transition-state theory on optB88-vdW//r2SCAN+rVV10 run on amorphous HfO2 film surface with an areal OH density of 6.7/nm², reaction O-H* + Hf(NMe2)4 → O-Hf(NMe2)3* + HNMe2 (Hf(NMe2)4 = tetrakis(dimethylamido)hafnium) at a full inhibitor layer of 1,2,4-triazole (bound by triazole + OH* → C2H2N3* + H2O; 4.2 per nm²), less one molecule per cell,, 1.19 nm² surface unit cell, gas-phase pressure of 10 Pa (remark: not checked against measurements; from a constrained structure, not a true saddle; one patch of a glass that a learned potential made; the top may be a constrained point on the way into the layer; with estimated vibrations) finished: Arrhenius activation energy of the reaction from the adsorbed state (250 °C) = 0.56 eV, log10 of the rate constant of the reaction from the adsorbed state in s⁻¹ (250 °C) = 7.7, log10 of the reverse rate constant in s⁻¹ (250 °C) = 3.1, log10 of the reaction probability per collision (250 °C) = -5.9
CCSD(T)//ωB97X-D3(BJ) run on gas-phase electron-impact dissociative ionization PdO + e⁻ → O⁺ + Pd + 2e⁻ (remark: not checked against measurements) finished: thermochemical threshold energy at 0 K = 15.81 eV
scalar-relativistic PBE0 run on isolated neutral Li–Zn diatomic system, ΔE = E_pair − ΣE_atom, lowest electronic state identified (remark: not checked against measurements) finished: interaction energy (0.7 Å apart) = 72.43 eV, interaction energy (0.8 Å apart) = 44.65 eV, interaction energy (0.9 Å apart) = 28.67 eV, interaction energy (1 Å apart) = 19.26 eV, interaction energy (1.1 Å apart) = 13.47 eV, interaction energy (1.2 Å apart) = 9.700 eV
r2SCAN-D4//ωB97X-D3(BJ) run on the gas-phase dissociative ionization e⁻ + AlCl(NEt2) → AlCl + NEt2⁺ (rearranged) + 2 e⁻ (remark: not checked against measurements) finished: thermochemical threshold energy at 0 K = 7.24 eV
PBEsol ΔSCF on r2SCAN+rVV10 geometries run on am-SiO2 with a surface OH concentration of 4.1 per nm², Si atom (in C4H11O2Si; bonded to 2 O and C, and to O of the surface) of the adsorbed product of the step O-Si(nPr)(OMe)2* + H2O → O-Si(nPr)(OH)(OMe)* + MeOH (earlier: Si(nPr)(OMe)3 binds at O-H and loses OMe as MeOH), adsorbate coverage of 0.69 per nm² (remark: its lab check passed, but had no case like this; one small patch, and a learned potential made the glass; the surface is metastable, as it has a lower form; the product may have lower forms) finished: core-level Si 2p3/2 binding energy (from the vacuum level of the adsorbate-free surface, calibrated to one measured line) = 107.32 eV, core-level Si 2p3/2 binding-energy shift (relative to the substrate's own line) = -1.27 eV
harmonic transition-state theory on r2SCAN+rVV10//rev-vdW-DF2 run on dissociation of adsorbed BH into adsorbed B and H on Ir(211) (remark: the same calculation in rev-vdW-DF2 missed its lab check on barriers; the saddle is mainly another motion than the bond's breaking) finished: log10 of the forward rate constant in s⁻¹ (200 °C) = 11.0, log10 of the forward rate constant in s⁻¹ (300 °C) = 11.4, log10 of the forward rate constant in s⁻¹ (400 °C) = 11.6, log10 of the backward rate constant in s⁻¹ (300 °C, per site at unit coverages) = 5.8
DD-PBE0 run on F on O's site in amorphous In-Ga oxide (In:Ga = 1:5), at an O site originally bonded to Ga at 1.83 Å, Ga at 1.95 Å, Ga at 1.95 Å (remark: a learned potential made the glass; not checked against measurements; one site in one model) finished: transition level below conduction band (+1/-1) = -0.19 eV
LAK on r2SCAN geometries run on non-crystalline In–Ga–Zn oxide with [In]:[Ga]:[Zn] = 2:3:1, O atom (bonded to 1 In, 2 Ga and 1 Zn; 3.17 Å from the defect) at interstitial H (charge -1; as a hydroxyl; nearest metals Zn at 2.5 Å, Ga at 2.5 Å, Ga at 2.6 Å, Ga at 2.8 Å and Ga at 3.2 Å) (remark: such values missed their lab check; a learned potential made the glass; metals trap two of the electrons, and in HSE06 such forms are almost never as stable as charge +1) finished: quadrupole coupling C_Q of ¹⁷O = -3.57 MHz